[ωB97M-V//ωB97X-D3(BJ)] gas-phase dissociation TaF5(NCMe)⁺ (rearranged) → TaF4(NCMe)⁺ + F, NCMe: acetonitrile (remark: not checked against measurements): energy change on dissociation at 0 K = 0.42 eV
[ωB97M-V//ωB97X-D3(BJ)] O atom loss from gas-phase OAc⁻ to give CH3CO⁻, parent molecule: the neutral radical of the acetato ligand (remark: not checked against measurements): energy change on dissociation at 0 K = 7.21 eV
[ωB97M-V//ωB97X-D3(BJ)] dissociation of Ga(SiH3)⁻ into Ga⁻ and SiH3 in the gas phase (remark: not checked against measurements; an atom's spin-orbit lowering may be too small): energy change on dissociation at 0 K = 2.67 eV
[ωB97M-V//ωB97X-D3(BJ)] gas-phase dissociation of the weakly bound complex SnH2(C2H4)⁻ into SnH(C2H4) and H⁻ (remark: not checked against measurements): energy change on dissociation at 0 K = 2.60 eV
[ωB97M-V//ωB97X-D3(BJ)] the gas-phase dissociation RhCl2(NH2)⁻ → RhCl2 + NH2⁻ (remark: not checked against measurements): energy change on dissociation at 0 K = 4.56 eV
[ωB97M-V//ωB97X-D3(BJ)] gas-phase dissociation TiCl(OMe)2⁺ → Ti(OMe)2 + Cl⁺ (remark: not checked against measurements): energy change on dissociation at 0 K = 10.36 eV
[ωB97M-V//ωB97X-D3(BJ)] gas-phase dissociation EtCpH⁺ → C7H9 (SMILES C[CH]C1=CC=CC1) + H⁺, parent molecule: 1-ethylcyclopentadiene (remark: not checked against measurements): energy change on dissociation at 0 K = 9.02 eV
[ωB97M-V//ωB97X-D3(BJ)] the gas-phase dissociation SiF3(SH)⁻ (in loosely held pieces) → SiF3 + SH⁻ (remark: not checked against measurements): energy change on dissociation at 0 K = 1.94 eV
[ωB97M-V//ωB97X-D3(BJ)] gas-phase dissociation (SiMe2OMe)2O⁺ (rearranged) → CH3OSi(CH3)OSi(CH3)2OCH3⁺ (rearranged) + CH3, parent molecule: 1,3-dimethoxytetramethyldisiloxane (remark: not checked against measurements): energy change on dissociation at 0 K = 0.24 eV
[ωB97M-V//ωB97X-D3(BJ)] gas-phase dissociation Mg(thd)2⁺ → Mg(thd)⁺ + thd, thd: 2,2,6,6-tetramethyl-3,5-heptanedionato (remark: not checked against measurements): energy change on dissociation at 0 K = 3.65 eV
[ωB97M-V//ωB97X-D3(BJ)] gas-phase dissociation GaH3(NCMe)⁺ → GaH3⁺ (as loosely held pieces) + MeCN, NCMe: acetonitrile (remark: not checked against measurements): energy change on dissociation at 0 K = 2.13 eV
[ωB97M-V//ωB97X-D3(BJ)] loss of Br⁻ from gaseous IrBr3⁻ to give IrBr2 (remark: not checked against measurements; a ground state's spin is unsure): energy change on dissociation at 0 K = 2.16 eV